Ni2AgCu3 (Pm) / PBEsol / cell length a: 4.415 angstrom / lattice parameter b: 2.592 angstrom / c: 6.270 angstrom / mass density: 9.628 g cm⁻³ / mean distance to the closest neighbouring atom: 2.491 angstrom / lattice angle β of the conventional cell: 91.02 deg
Al2As4BGa (Cm, no. 8), at 2 GPa / PBE / cell length a: 27.00 angstrom / lattice parameter b: 3.771 angstrom / c: 6.561 angstrom / mass density: 4.322 g cm⁻³ / mean distance to the closest neighbouring atom: 2.300 angstrom / shortest Ga–neighbor distance in the first coordination shell: 2.390 angstrom